Rb3TeF (space group Pm-3m) by PBEsol (remark: without LO-TO splitting) -> maximum zone-center phonon frequency (no LO-TO splitting) 188 cm-1
TaBTe (space group R-3m) by rVV10 -> mean atomic volume 17 Å³/atom
arsenopyrite-type RuSbS by PBEsol -> G_VRH 95.96 GPa, Hill Young's modulus EH 237.6 GPa, VRH Poisson's ratio 0.238, polycrystalline longitudinal elastic wave velocity vl 5.977 km/s, polycrystalline transverse sound velocity 3.504 km/s
Ba4SiGeO4Se4 (space group Pm) by r²SCAN+rVV10 -> computed energy gap 2.4 eV